Computed values

Task: estimate the HSE06 ΔSCF on r2SCAN+rVV10 geometries result for a surface Al atom (bonded to 5 O; 1.5 Å below the adsorbate-free surface's top heavy atom; one of 2 alike) beside reacted SiHCl3 (split into Cl2HSi (on Al and O) and Cl (on Al)) on bare α-Al2O3(0001) (coverage 0.73 per nm²) (remark: its lab check passed, but had no case like this; other products may be lower).
Answer: E_B(Al 2p3/2) − E_B(substrate Al 2p3/2) 0.22 eV